Simulation summary

RhAl [#221]; r2SCAN; Bader charge of Rh (on the site beside 8 Al and 6 Rh): -2.08 e; Bader charge of Al (on the site beside 8 Rh and 6 Al): 2.08 e
Rh_i in amorphous NbN, relaxed from the largest voids, site-averaged; r2SCAN (remark: a learned potential made the glass); Bader charge of Rh at the transition state of the easiest hop: -0.28 e; V_Bader(Rh) at the lowest-barrier saddle point: 17.9 Å³; Rh magnetic moment at the saddle point of the easiest hop: 0.0 μ_B; dNN(Rh) at the saddle point of the lowest-barrier hop: 2.09 Å